[r2SCAN+rVV10] rhombohedral Li2TcCl6 (#148): volumetric mass density = 2.84 g cm⁻³, formation energy with respect to competing phases = -41 meV/atom, E_coh = 3.54 eV/atom
[DFT-r2SCAN] FeAsO4 (I41md): volumetric mass density = 5.50 g cm⁻³, E_coh = 4.54 eV/atom; vs lab value: FeAsO4 (monoclinic, P21/c): density 4.32 g/cm³ (single crystal, specific gravity)
[DFT-r2SCAN] monoclinic W3MoO8 (#3): volumetric mass density = 9.88 g cm⁻³, formation energy with respect to competing phases = 41 meV/atom, E_coh = 6.42 eV/atom, electronic density of states at the Fermi level N(EF) = 0.21 per eV per atom
[DFT-r2SCAN] RbBS3 (P21/c): volumetric mass density = 2.67 g cm⁻³, formation energy with respect to competing phases = -1 meV/atom, E_coh = 4.00 eV/atom
[DFT-r2SCAN] hexagonal ScRh6GeP3 (#174): volumetric mass density = 8.69 g cm⁻³, formation energy with respect to competing phases = 29 meV/atom, E_coh = 5.52 eV/atom, electronic density of states at the Fermi level N(EF) = 0.44 per eV per atom
[DFT-r2SCAN] trigonal SrZn2As2 (#164): volumetric mass density = 5.47 g cm⁻³, formation energy with respect to competing phases = -91 meV/atom, E_coh = 2.91 eV/atom
[DFT-r2SCAN] tetragonal SrLaNi2O4 (#139): volumetric mass density = 6.58 g cm⁻³, formation energy with respect to competing phases = 69 meV/atom, E_coh = 5.58 eV/atom, electronic density of states at the Fermi level N(EF) = 0.10 per eV per atom
[DFT-r2SCAN] orthorhombic PtAuPb (#63): volumetric mass density = 16.14 g cm⁻³, E_coh = 4.10 eV/atom, electronic density of states at the Fermi level N(EF) = 0.40 per eV per atom
[rev-vdW-DF2] orthorhombic AlOBr (#29): volumetric mass density = 3.35 g cm⁻³, formation energy with respect to competing phases = 27 meV/atom
[DFT-r2SCAN] SiO2 (P-421m): volumetric mass density = 1.71 g cm⁻³, formation energy with respect to competing phases = 35 meV/atom, E_coh = 6.44 eV/atom; vs lab value: SiO2 (amorphous, fused quartz): density 2.2 g/cm³ (298 K); SiO2 (phase not stated): cohesive energy 6.41 eV per atom
[DFT-r2SCAN] tetragonal HfTi4Nb2Ga2 (#139): volumetric mass density = 7.43 g cm⁻³, E_coh = 5.09 eV/atom, electronic density of states at the Fermi level N(EF) = 1.064 per eV per atom
[DFT-r2SCAN] ScV2B2C (Cmmm): volumetric mass density = 4.87 g cm⁻³, formation energy with respect to competing phases = 79 meV/atom, E_coh = 6.30 eV/atom, electronic density of states at the Fermi level N(EF) = 0.43 per eV per atom